Crystal & Theory & E$_{f}$ (relative to the atom in c-Si) [eV] & Energy difference for the hop (final minus initial) [eV] \\
\hline
Cs hopping along O-Si⁴⁺-O at a Si(111)/SiO2 interface, model A (around 5: Si-O-Si 124° and 117°) at -2.4% strain & PET-MAD (a learned potential) & -3.89 & -1.98 \\